DFT results

La<sub>2</sub>Rh<sub>3</sub>Ga<sub>9</sub> (space group C2/c) / r²SCAN / formation energy -0.75 eV per atom
CoNiAl<sub>2</sub> (space group P4/mmm) / r²SCAN / formation energy -0.61 eV per atom
Zr<sub>3</sub>Cu<sub>3</sub>O (space group Fd-3m) / r2SCAN+rVV10 / formation energy -0.94 eV per atom
ScMo (space group P4/nmm) / r²SCAN / formation energy 0.02 eV per atom
Y3Sc5O12 (space group Ia-3d) / r²SCAN / formation energy -3.75 eV per atom
Y<sub>8</sub>Sc<sub>18</sub>AlN<sub>27</sub> (space group P3m1) / r2SCANh / formation energy -2.03 eV per atom
Ho5Tl3 (space group P63/mcm) / r²SCAN / formation energy -0.44 eV per atom
Mn<sub>9</sub>Ga<sub>7</sub> (space group P4mm) / r²SCAN / formation energy -0.20 eV per atom
Lu<sub>2</sub>WO<sub>6</sub> (space group P2/c) / r²SCAN / formation energy -3.28 eV per atom
RhZn8Si7Sb16 (space group I-4) / GGA-PBEsol / formation energy 0.07 eV per atom
zircon ThGeO<sub>4</sub> / r²SCAN / formation energy -3.01 eV per atom
KHoS<sub>2</sub> (space group R-3m) / r²SCAN / formation energy -2.19 eV per atom
Pd3GeP16F48 (space group R3m) / r2SCAN+rVV10 / formation energy -2.38 eV per atom
Pd<sub>4</sub>Cu<sub>5</sub> (space group Immm) / r²SCAN / formation energy -0.09 eV per atom
SrZn<sub>2</sub>O<sub>3</sub> (space group Immm) / HSE / formation energy -1.90 eV per atom
Pd5Au3 (space group Cmmm) / r²SCAN / formation energy -0.07 eV per atom
LiNiMnO<sub>4</sub> (space group Imma) / r2SCAN+U / formation energy -1.71 eV per atom
NaY<sub>2</sub>NS<sub>2</sub> (space group P-3m1) / r²SCAN / formation energy -1.97 eV per atom
ordered Mg<sub>0.2</sub>Zn<sub>0.8</sub>S (space group P3m1) / r2SCAN+rVV10 / formation energy -1.09 eV per atom
Sr<sub>5</sub>Nb<sub>4</sub>O<sub>15</sub> (space group P-3m1) / r2SCAN+rVV10 / formation energy -3.26 eV per atom
HfAl<sub>2</sub>Ge (space group I4/mmm) / r²SCAN / formation energy -0.38 eV per atom
HfNbN (space group P4/nmm) / r²SCAN / formation energy -1.23 eV per atom
Hf2CuGe2 (space group C2/m) / r²SCAN / formation energy -0.59 eV per atom
ordered Ga<sub>0.5</sub>Al<sub>0.5</sub>Sb (space group R3m) / HSEsol / formation energy -0.24 eV per atom
SnO(SO<sub>4</sub>) (space group C2/c) / r2SCANh / formation energy -1.52 eV per atom
La<sub>2</sub>IrGe<sub>2</sub> (space group C2/m) / r²SCAN / formation energy -0.90 eV per atom
Cs<sub>2</sub>Pd<sub>3</sub>S<sub>4</sub> (space group Fmmm) / r²SCAN / formation energy -0.90 eV per atom
Y2Ga3Al3(BO3)8 (space group P1) / HSE / formation energy -2.72 eV per atom
SrAg<sub>2</sub>SnSe<sub>4</sub> (space group I222) / HSE06+D3 / formation energy -0.80 eV per atom
VSe<sub>2</sub>I<sub>2</sub> (space group C2/m) / r2SCAN+D4 / formation energy -0.51 eV per atom
AgIr(SO4)2 (space group C2/m) / HSE / formation energy -1.06 eV per atom
ScMn6Ga2Ge4 (space group P-6m2) / r²SCAN / formation energy -0.27 eV per atom